Computed values

Formula & Space group & Case & Functional & Remark & Surface energy [J/m²] \\
\hline
W$_{2}$TaB$_{4}$ & Immm & (010) surface plane, 8.0 Å thick layer & rev-vdW-DF2 & doubtful: it includes the strain energy of another functional's geometry & 3.7 \\
Pd2Zn3Al2 & C2/m & (100) surface, 8.7 Å film & BLYP & doubtful: it includes the strain energy of another functional's geometry & 0.6 \\
Ta3Te4 & P63/m & (0001) surface, 7.1 Å film & HISS & doubtful: it includes the strain energy of another functional's geometry & 0.9 \\
PtTa & Pmma & (100) surface plane, 16.1 Å thick layer & EAM (force field) & - & 1.8 \\
AlCu$_{2}$Co$_{2}$ & I4/mmm & (001) surface plane, 7.1 Å thick layer & DFT (LDA) & - & 2.1 \\
ScRh3 & Pm-3m & (111) surface, 4.5 Å film & DFT-PBEsol & - & 2.1 \\
SnTe$_{3}$ & P4/nmm & (100) surface plane, 11.0 Å thick layer & DFT (r2SCAN) & - & 0.3 \\
HgCd$_{4}$O$_{5}$ & I4/m & (001) surface plane, 4.7 Å thick layer & DFT-PBEsol & - & 0.7 \\
PtIr & R$\bar{3}$m & (10$\bar{1}$1) surface plane, 9.5 Å thick layer & PET-OMat-S (machine-learned potential) & - & 2.0 \\
Ga$_{3}$PtMg$_{3}$Ge$_{2}$ & P$\bar{6}$2m & (10$\bar{1}$0) surface plane, 5.8 Å thick layer & BEEF-vdW & doubtful: it includes the strain energy of another functional's geometry & 0.7 \\
Ga$_{2}$BAs$_{3}$ & I$\bar{4}$m2 & (100) surface plane, 3.8 Å thick layer & DFT (LDA) & doubtful: it includes the strain energy of another functional's geometry & 0.7 \\
AuCsSe$_{2}$S & C2/c & (001) surface plane, 7.0 Å thick layer & DFT-PBEsol & - & 0.1 \\
SnO$_{2}$ & Pnma & (001) surface plane, 5.6 Å thick layer & HISS & doubtful: it includes the strain energy of another functional's geometry & 1.0 \\
epsilon-Ti2N & P42/mnm & (101) surface, 7.7 Å film & DFT-PBEsol & - & 2.8 \\
InAu$_{4}$ & I4/m & (100) surface plane, 6.6 Å thick layer & PET-OMat-S (machine-learned potential) & - & 0.7 \\
TiMoSi & P-62m & (10-10) surface, 17.8 Å film & DFT (r2SCAN) & - & 2.5 \\
AlIrF$_{6}$ & R$\bar{3}$ & (10$\bar{1}$0) surface plane, 7.1 Å thick layer & DFT-PBEsol & - & 1.2 \\
half-Heusler RuHfSb & - & (110) surface plane, 8.8 Å thick layer & PET-OMat-S (machine-learned potential) & - & 1.3 \\
PbMgSe$_{2}$ & C2/m & (100) surface plane, 4.0 Å thick layer & PET-OMat-S (machine-learned potential) & - & 0.3 \\
MoIr3Al2 & P4/mmm & (101) surface, 13.8 Å film & hybrid DFT (HSE06) & doubtful: it includes the strain energy of another functional's geometry & 2.9 \\
ZnCdSeTe & Cc & (010) surface plane, 17.2 Å thick layer & DFT-PBEsol & - & 0.3 \\
NbTiC & R3m & (11$\bar{2}$0) surface plane, 7.7 Å thick layer & DFT-PBEsol & - & 3.3 \\
NpH2 & Fm-3m & (111) surface, 5.9 Å film & rVV10 & not the ground state; doubtful: it includes the strain energy of another functional's geometry & 1.1 \\
TiCuGeSi & P4/nmm & (101) surface, 10.0 Å film & r2SCAN+SOC & doubtful: it includes the strain energy of another functional's geometry & 1.9 \\